Calculations on Cr3Si-type triniobium aluminide with r2SCAN meta-GGA yield a free-carrier plasma energy without interband screening of 4.37 eV, a lowest plasmon excitation energy of 19.22 eV, a plasmonic figure of merit −ε′/ε″ at 633 nm of 0.10, an absorptance averaged over the solar spectrum in the opaque limit of 36 %, a T_lum (film thickness 10 nm) of 18 % and an avg. Im ε_inter for λ from 800 to 2500 nm of 44.
Calculations on Pd4Pt2Cu3 (C2/m) with r2SCAN meta-GGA yield a free-carrier plasma energy without interband screening of 4.87 eV, an unscreened plasma energy (minimum over polarisation directions) of 3.90 eV, a plasmonic figure of merit −ε′/ε″ at 633 nm of 0.56, an absorptance averaged over the solar spectrum in the opaque limit of 31 %, a T_lum (film thickness 10 nm) of 23 % and a hyperbolic window width of 0.00 eV.
With r2SCAN meta-GGA, we obtain for HfAuB (Cmcm) a free-carrier plasma energy without interband screening of 4.45 eV, an unscreened plasma energy (minimum over polarisation directions) of 2.26 eV, a lowest plasmon excitation energy of 16.36 eV, an absorptance averaged over the solar spectrum in the opaque limit of 49 %, a T_lum (film thickness 10 nm) of 28 % and a hyperbolic window width of 0.15 eV.
With r2SCAN meta-GGA, we obtain for Nd4MgRu (F-43m) a free-carrier plasma energy without interband screening of 1.29 eV, a lowest plasmon excitation energy of 11.42 eV, a plasmonic figure of merit −ε′/ε″ at 633 nm of 0.09, an absorptance averaged over the solar spectrum in the opaque limit of 38 %, a T_lum (film thickness 10 nm) of 19 % and an avg. Im ε_inter for λ from 800 to 2500 nm of 51.
With r²SCAN+rVV10, we obtain for Sr2Pt (C2/m) a free-carrier plasma energy without interband screening of 2.60 eV, an unscreened plasma energy (minimum over polarisation directions) of 2.40 eV, a lowest plasmon excitation energy of 7.32 eV, a plasmonic figure of merit −ε′/ε″ at 633 nm of 0.36, an absorptance averaged over the solar spectrum in the opaque limit of 48 % and a T_lum (film thickness 10 nm) of 49 %.
Calculations on Sr2Ni3 (Cmce) with r2SCAN meta-GGA yield a free-carrier plasma energy without interband screening of 2.53 eV, an unscreened plasma energy (minimum over polarisation directions) of 1.77 eV, a lowest plasmon excitation energy of 8.79 eV, a plasmonic figure of merit −ε′/ε″ at 633 nm of 0.01, an absorptance averaged over the solar spectrum in the opaque limit of 47 % and a T_lum (film thickness 10 nm) of 28 %.
Calculations on Sr2IrPdIn4 (Amm2) with r2SCAN meta-GGA yield a free-carrier plasma energy without interband screening of 4.02 eV, an unscreened plasma energy (minimum over polarisation directions) of 3.29 eV, a lowest plasmon excitation energy of 11.57 eV, a plasmonic figure of merit −ε′/ε″ at 633 nm of 0.24, an absorptance averaged over the solar spectrum in the opaque limit of 42 % and a T_lum (film thickness 10 nm) of 34 %.
Calculations on SrMgZnIn2 (I4mm) with r2SCAN meta-GGA yield a free-carrier plasma energy without interband screening of 5.84 eV, an unscreened plasma energy (minimum over polarisation directions) of 5.09 eV, a lowest plasmon excitation energy of 10.96 eV, a plasmonic figure of merit −ε′/ε″ at 633 nm of 0.28, an absorptance averaged over the solar spectrum in the opaque limit of 34 % and a T_lum (film thickness 10 nm) of 23 %.
Calculations on Zn9In3Ga2 (Immm) with r2SCAN meta-GGA yield a free-carrier plasma energy without interband screening of 8.61 eV, an unscreened plasma energy (minimum over polarisation directions) of 7.79 eV, a lowest plasmon excitation energy of 12.03 eV, a plasmonic figure of merit −ε′/ε″ at 633 nm of 2.3, an absorptance averaged over the solar spectrum in the opaque limit of 11 % and a T_lum (film thickness 10 nm) of 13 %.
Calculations on Nb2V2Mo3 (C2/m) with r2SCAN meta-GGA yield a free-carrier plasma energy without interband screening of 5.76 eV, an unscreened plasma energy (minimum over polarisation directions) of 4.94 eV, a lowest plasmon excitation energy of 10.97 eV, a plasmonic figure of merit −ε′/ε″ at 633 nm of 0.16, an absorptance averaged over the solar spectrum in the opaque limit of 32 % and a T_lum (film thickness 10 nm) of 15 %.
Calculations on BaNiSi3 (Cmcm) with r2SCAN meta-GGA yield a free-carrier plasma energy without interband screening of 4.17 eV, an unscreened plasma energy (minimum over polarisation directions) of 2.86 eV, a lowest plasmon excitation energy of 13.75 eV, a plasmonic figure of merit −ε′/ε″ at 633 nm of 0.02, an absorptance averaged over the solar spectrum in the opaque limit of 43 % and a T_lum (film thickness 10 nm) of 28 %.
Calculations on Zr8Ti (I4/mmm) with r2SCAN meta-GGA yield a free-carrier plasma energy without interband screening of 4.97 eV, a lowest plasmon excitation energy of 9.92 eV, a plasmonic figure of merit −ε′/ε″ at 633 nm of 0.35, an absorptance averaged over the solar spectrum in the opaque limit of 36 %, a T_lum (film thickness 10 nm) of 26 % and a hyperbolic window width of 0.00 eV.